Calculated properties

r2SCAN with HSE06 band edges gives Mg on La's site in La2TiO5 [Pnma] (site 4c at 0.1 0.25 0.22, in the growth that favours it most) (remark: further charges may be stable) a defect formation enthalpy with the Fermi energy at midgap of 1.59 eV.

HSE gives a disordered solid solution of La₀.₃₇₅Ca₀.₆₂₅VO₃ [Pnma] a calculated energy band gap of 1.25 eV.